Relaxed structures from a DFT study of an NbOI2-type monolayer of HfOBr2

They can include metastable forms, forms that only their symmetry keeps from distorting, and reference structures, such as a clean host or a free molecule. Many lattices were held, and may come from another functional.

A free-standing sheet (4 Br, 2 Hf and 2 O atoms), relaxed in r2SCAN+rVV10:
8
Lattice="3.9315 0 0 0 7.6735 0 0 0 18" pbc="T T F"
Br 0.049 0.048 7.117
Br 0.049 3.787 7.116
O 2.015 5.754 8.834
Hf 0.049 1.919 8.993
Hf 0.049 5.755 9.017
O 2.015 1.92 9.176
Br 0.049 3.885 10.894
Br 0.049 7.624 10.893

A free-standing sheet (4 Br, 2 Hf and 2 O atoms), relaxed in r2SCAN+rVV10:
8
Lattice="3.9315 0 0 0 7.6735 0 0 0 18" pbc="T T F"
Br 0.049 0 7.112
Br 0.049 3.837 7.112
Hf 0.049 1.918 9
O 2.014 1.918 9
Hf 0.05 5.755 9
O 2.015 5.755 9
Br 0.049 0 10.888
Br 0.049 3.837 10.888

A free-standing sheet (4 Br, 2 Hf and 2 O atoms), relaxed in r2SCAN+rVV10 with the lattice free:
8
Lattice="3.9313 0 0 0 7.6736 0 0 0 18" pbc="T T F"
Br 0.049 0 7.112
Br 0.049 3.837 7.112
Hf 0.049 1.918 9
O 2.015 1.918 9
Hf 0.049 5.755 9
O 2.015 5.755 9
Br 0.049 0 10.888
Br 0.049 3.837 10.888

A free-standing sheet (4 Br, 2 Hf and 2 O atoms), relaxed in r2SCAN:
8
Lattice="3.9368 0 0 0 7.7231 0 0 0 18" pbc="T T F"
Br 0.049 0.054 7.122
Br 0.049 3.807 7.121
O 2.018 5.792 8.832
Hf 0.049 1.931 8.999
Hf 0.049 5.792 9.011
O 2.017 1.932 9.177
Br 0.049 3.916 10.889
Br 0.049 7.669 10.888

A free-standing sheet (4 Br, 2 Hf and 2 O atoms), relaxed in r2SCAN:
8
Lattice="3.9368 0 0 0 7.7231 0 0 0 18" pbc="T T F"
Br 0.049 0 7.117
Br 0.049 3.862 7.117
Hf 0.049 1.931 9
O 2.017 1.931 9
Hf 0.05 5.792 9
O 2.018 5.792 9
Br 0.049 0 10.883
Br 0.049 3.862 10.883

A free-standing sheet (4 Br, 2 Hf and 2 O atoms), relaxed in r2SCAN with the lattice free:
8
Lattice="3.9366 0 0 0 7.7235 0 0 0 18" pbc="T T F"
Br 0.049 0 7.117
Br 0.049 3.862 7.117
Hf 0.049 1.931 9
O 2.018 1.931 9
Hf 0.049 5.793 9
O 2.017 5.793 9
Br 0.049 0 10.883
Br 0.049 3.862 10.883

A free-standing sheet (4 Br, 2 Hf and 2 O atoms), relaxed in PBEsol:
8
Lattice="3.9383 0 0 0 7.642 0 0 0 18" pbc="T T F"
Br 0.049 0.078 7.126
Br 0.049 3.742 7.126
O 2.019 5.732 8.772
Hf 0.049 1.911 9.025
Hf 0.049 5.731 8.985
O 2.018 1.911 9.238
Br 0.049 3.899 10.884
Br 0.049 7.563 10.884

A free-standing sheet (4 Br, 2 Hf and 2 O atoms), relaxed in PBEsol:
8
Lattice="3.9383 0 0 0 7.642 0 0 0 18" pbc="T T F"
Br 0.049 0 7.119
Br 0.049 3.821 7.119
Hf 0.049 1.91 9
O 2.018 1.91 9
Hf 0.049 5.731 9
O 2.018 5.731 9
Br 0.049 0 10.881
Br 0.049 3.821 10.881

A free-standing sheet (4 Br, 2 Hf and 2 O atoms), relaxed in PBEsol with the lattice free:
8
Lattice="3.9383 0 0 0 7.6422 0 0 0 18" pbc="T T F"
Br 0.049 0 7.119
Br 0.049 3.821 7.119
Hf 0.049 1.911 9
O 2.018 1.911 9
Hf 0.049 5.732 9
O 2.018 5.732 9
Br 0.049 0 10.881
Br 0.049 3.821 10.881

A free-standing sheet (4 Br, 2 Hf and 2 O atoms), relaxed in LDA:
8
Lattice="3.9165 0 0 0 7.5479 0 0 0 18" pbc="T T F"
Br 0.049 0.082 7.137
Br 0.049 3.692 7.137
O 2.008 5.662 8.75
Hf 0.049 1.887 9.031
Hf 0.049 5.661 8.979
O 2.007 1.887 9.26
Br 0.049 3.856 10.873
Br 0.049 7.465 10.873

A free-standing sheet (4 Br, 2 Hf and 2 O atoms), relaxed in LDA:
8
Lattice="3.9165 0 0 0 7.5479 0 0 0 18" pbc="T T F"
Br 0.049 0 7.129
Br 0.049 3.774 7.129
Hf 0.049 1.887 9
O 2.007 1.887 9
Hf 0.049 5.661 9
O 2.008 5.661 9
Br 0.049 0 10.871
Br 0.049 3.774 10.871

A free-standing sheet (4 Br, 2 Hf and 2 O atoms), relaxed in LDA with the lattice free:
8
Lattice="3.9165 0 0 0 7.5482 0 0 0 18" pbc="T T F"
Br 0.049 0 7.129
Br 0.049 3.774 7.129
Hf 0.049 1.887 9
O 2.007 1.887 9
Hf 0.049 5.661 9
O 2.007 5.661 9
Br 0.049 0 10.871
Br 0.049 3.774 10.871

A free-standing sheet (8 Br, 4 Hf and 4 O atoms), loosely relaxed in r2SCAN+rVV10:
16
Lattice="7.8629 0 0 0 7.6735 0 0 0 18" pbc="T T F"
Br 0.08 3.801 7.11
Br 4.013 3.801 7.11
Br 0.081 7.646 7.109
Br 4.013 7.646 7.109
Hf 0.083 1.827 8.999
Hf 4.014 1.825 8.999
O 2.048 1.979 9.016
O 5.98 1.978 9.018
Hf 0.083 5.663 9.004
Hf 4.014 5.661 9.004
O 2.048 5.815 8.986
O 5.98 5.815 8.987
Br 0.081 3.809 10.894
Br 4.012 3.809 10.894
Br 0.082 7.638 10.892
Br 4.012 7.638 10.892

A free-standing sheet (4 Br, 2 Hf and 2 O atoms), loosely relaxed in r2SCAN+rVV10:
8
Lattice="3.9315 0 0 0 7.6735 0 0 0 18" pbc="T T F"
Br 0.029 3.903 7.111
Br 0.029 7.641 7.115
O 1.995 1.95 8.831
Hf 0.029 1.92 9.011
Hf 0.029 5.757 8.992
O 1.995 5.788 9.171
Br 0.029 0.066 10.892
Br 0.029 3.804 10.888
